Calculated properties

- amorphous HfO2 with 6.7 OH/nm², reaction Hf(NMe2)4 → HfC8H24N4(H)* (in which the surface's O-H bond parts, with what it took from the surface in brackets; Hf(NMe2)4 = tetrakis(dimethylamido)hafnium) at a full inhibitor layer of 3-hexyne (bound by hexyne + H* → C6H11*; 2.5 per nm²), less one molecule per cell,, cell footprint 1.19 nm²: ωB97M-V//r2SCAN+rVV10 (remark: not checked against measurements; an unconfirmed saddle; one patch of a glass that a learned potential made) transition-state energy (relative to the separated reactants) -1.01 eV, activation barrier (from the adsorbed state) 0.17 eV, shift of the transition-state energy by the inhibitor (inhibited less uninhibited surface, each at its best site) 1.63 eV
- gaseous VI2, name: vanadium diiodide: ωB97M-V without VV10//ωB97X-D3(BJ) dipole moment 0.00 D
- low-density a-InGaZnO4 (ρ = 5.53 g/cm³), In atom (bonded to 6 O; 2.89 Å from the defect) at an O vacancy holding one H (charge +1; as H on metal; the missing O was bonded to 2 In, 1 Ga and 1 Zn; nearest metals Ga at 1.7 Å, Zn at 2.0 Å, In at 2.6 Å, In at 2.9 Å and Ga at 3.2 Å): DFT (r2SCAN) (remark: such values missed their lab check, which had only other elements; a learned potential made the glass; the sign means little, as η is near 1) quadrupole coupling C_Q of ¹¹⁵In 190 MHz, field-gradient asymmetry η 0.90
- the reaction CH3N(CH2)NH2* → CH2N(CH2)NH2* + H* on Ir(111): harmonic transition-state theory on r2SCAN+rVV10//rev-vdW-DF2 (remark: the same calculation in rev-vdW-DF2 missed its lab check on barriers) log10 of the forward rate constant in s⁻¹ (200 °C) 6.5, log10 of the forward rate constant in s⁻¹ (300 °C) 7.7, log10 of the forward rate constant in s⁻¹ (400 °C) 8.5, log10 of the backward rate constant in s⁻¹ (300 °C, per site at unit coverages) 4.4
- the fourth transition state in the aqueous cleavage of the Si-O bond of SiF3-OSi(NH2)3 (a cluster model of silicon oxynitride) by F⁻, 3 further explicit waters, etchant at 1 mol/L, associative path; at this point: Si-O breaks: B3LYP-D4/C-PCM Si-O distance (bond to the leaving group) 2.885 Å, magnitude of the imaginary frequency 74 cm-1
- amorphous indium gallium zinc oxide with an atomic ratio of In:Ga:Zn = 1:1:2, O vacancy (charge +1; the missing O was bonded to 1 In, 1 Ga and 2 Zn; nearest metals Zn at 1.9 Å, Zn at 1.9 Å, In at 2.2 Å, Ga at 2.9 Å and Ga at 3.6 Å): DFT (r2SCAN) (remark: not checked against measurements; a learned potential made the glass; it may ionize in a larger cell; this form is never the stable one in HSE06) standard deviation of the whole ESR pattern from In, Ga and H hyperfine splittings 26.4 mT, standard deviation of the whole ESR pattern from In, Ga and H hyperfine splittings (without the nucleus that adds most) 18.2 mT, participation ratio of the spin (as a share of a cell of about 160 atoms) 0.074
- an isolated pair of neutral Ge and Re atoms, lowest electronic state found, classical scattering by the repulsive part of the potential, by centre-of-mass energy: scalar-relativistic MP2 (remark: not checked against measurements; less sure, as one determinant describes the pair poorly) momentum-transfer cross section (at 100 eV) 4.59 Å²
- rhombohedral LAO in No. 167, defect pair of an oxygen vacancy defect and an oxygen vacancy defect, charge-state-specific ground-state geometry: hybrid DFT (HSE06) (remark: rough, as the host's stress is far from linear; a doubtful electronic state; not checked against measurements) relaxation volume (charge +2, Fermi level at the valence band top) 0.0 Å³, relaxation volume (charge +2, Fermi level at the conduction band bottom) -2.9 Å³, slope of the formation energy with tensile biaxial strain in the (001) plane (charge +2, Fermi level at the valence band top) 27 meV/%, slope of the formation energy with tensile strain under uniaxial stress along [100] (charge +2, Fermi level at the valence band top, minimum over orientations) -20 meV/%, slope of the formation energy with tensile strain under uniaxial stress along [100] (charge +2, Fermi level at the valence band top, maximum over orientations) 38 meV/%
- an isolated pair of neutral Re and Hg atoms, lowest electronic state found, relative to the separate atoms: scalar-relativistic Hartree-Fock (remark: not checked against measurements) interaction energy (1 Å apart) 337.2 eV, interaction energy (1.1 Å apart) 214.0 eV
- α-AlF3 in R-3c, interstitial Co: DFT (r2SCAN) distance from the Co atom to its nearest neighbour, F (charge +2) 2.00 Å, distance from the Co atom to its nearest neighbour, F (charge +1) 2.12 Å, distance from the Co atom to its nearest neighbour, F (charge -1) 1.98 Å, distance from the Co atom to its nearest neighbour, F (charge -2) 2.00 Å
- Cu2O(100) with 5.6 bridging OH per 100 Å² (model for the native oxide on copper), reaction O-[C4H12NSi]* + Hf(NMe2)4 → O-Hf(NMe2)3* + [C4H12NSi]NMe2 (Hf(NMe2)4 = tetrakis(dimethylamido)hafnium) at a full inhibitor layer of bis(dimethylamino)dimethylsilane (bound by SiMe2(NMe2)2 + H* → SiC4H12N* + C2H7N; 1.4 per nm²), 1.43 nm² surface unit cell, gas-phase pressure of 10 Pa: transition-state theory on r2SCAN+rVV10 (remark: not checked against measurements; a higher saddle may lie on the way; an unconfirmed saddle; other bonds change too; with estimated vibrations) log10 of the prefactor of the reaction from the adsorbed state in s⁻¹ (250 °C) 9.9, log10 of the rate constant of the reaction from the adsorbed state in s⁻¹ (250 °C) -6.0
- molybdenum incorporated at one Si lattice site 5.6 Å beneath the ZrSi2(021) surface (Si-terminated), axes c < a < b, Mo relaxes off the site: rev-vdW-DF2 (remark: this method missed its lab check on pure metals) substitution energy (Mo taken from solid Mo, Si returned to solid Si) 2.07 eV
- SiOH* dissociation to OH* + Si* at the (111) surface of molybdenum: harmonic transition-state theory on rev-vdW-DF2 (remark: this method missed its lab check on barriers) log10 of the forward rate constant in s⁻¹ (200 °C) 10.7, log10 of the forward rate constant in s⁻¹ (300 °C) 11.1, log10 of the forward rate constant in s⁻¹ (400 °C) 11.4, log10 of the backward rate constant in s⁻¹ (300 °C, per site at unit coverages) 6.8
- wurtzite gallium nitride, cadmium substitutional on gallium, total spin moment of 1 μB in the 0 charge state and 0 μB in the -1 charge state: HISS (remark: this method missed its lab check) transition level above valence band (0/-1) 0.75 eV, transition level below conduction band (0/-1) 3.31 eV; vs observed: GaN (P63mc): defect level above the valence band 550 meV (for Cd, acceptor); GaN (wurtzite, P63mc): defect level above the valence band 0.56 eV (for Cd, acceptor, Ga site)
- amorphous SiO2 with 4.1 OH/nm², reaction WF6 → WF5* + F* (opening one of the surface's Si-O bonds), cell footprint 1.45 nm²: optB88-vdW//r2SCAN+rVV10 (remark: not checked against measurements; one patch of a glass that a learned potential made; the slab has a lower form) reaction energy (from the separated reactants to the adsorbed products) -1.04 eV
- rutile cell of 8 TiO2 formula units in which 4 Ga and 4 Sb occupy Ti sites, lowest arrangement found, stress-free, space group P-421m, the ideal rutile cell's axes a ≤ b, single domain at 0 K and fixed strain: r2SCAN+rVV10 with PBEsol's Born charges and ε∞ (remark: this method missed its lab check; undoped rutile TiO2 comes out much too soft) mean static permittivity 12.1, static permittivity along a 12.9, static permittivity along b 12.9, static permittivity along c 10.5